DFT results

[r2SCAN] Al4As3Sb (I-42m), P substituting for As (site 1 of 2), 1 in 15: substitution energy E_sub = -0.1 eV
[r2SCAN] delafossite PdCoO2, Li_Co defect, substituted fraction x = 1/7: substitution energy E_sub = -0.1 eV
[PET-OMat-S (machine-learned potential)] Ca6Mg5Al (C2/m, No. 12), Sn_Mg defect (site 1 of 3), substituted fraction x = 1/10: substitution energy E_sub = -1.4 eV
[r2SCAN] Ir2AuZn4 (Cmmm, No. 65), Ga_Zn defect (11-fold site), substituted fraction x = 1/16: substitution energy E_sub = -0.4 eV
[LDA] TiIrCo2 (P4/mmm, No. 123), Hf_Ti defect, substituted fraction x = 1/8 (remark: doubtful: it includes the strain energy of another functional's geometry): substitution energy E_sub = 0.1 eV
[MACE-MPA-0 (machine-learned potential)] Ti4GaSn (P-6m2, No. 187), Ge_Ga defect, substituted fraction x = 1/6: substitution energy E_sub = -0.4 eV
[HSE06] ScHfZr6 (P-6m2), W substituting for Zr (site 1 of 2), 1 in 18: substitution energy E_sub = 1.6 eV
[PBEsol+D3] NaGeSbO5 (C2/c), S substituting for O (site 2 of 3), 1 in 20 (remark: doubtful: it includes the strain energy of another functional's geometry): substitution energy E_sub = 2.8 eV
[rVV10] Sc4Al3N7 (C2/m, No. 12), Cd_Al defect (site 1 of 2), substituted fraction x = 1/9 (remark: doubtful: it includes the strain energy of another functional's geometry): substitution energy E_sub = 5.0 eV
[r2SCAN+rVV10] Pt2AuZn7 (P3m1), Ni substituting for Pt (8-fold site), 1 in 6: substitution energy E_sub = 1.5 eV
[r2SCAN+rVV10] TiCrIr6 (P-6m2, No. 187), Au_Ir defect (site 2 of 2), substituted fraction x = 1/18: substitution energy E_sub = 1.3 eV
[BEEF-vdW] Ni2AuGa (P4/mmm), Pb substituting for Ga, 1 in 8 (remark: doubtful: it includes the strain energy of another functional's geometry): substitution energy E_sub = 1.5 eV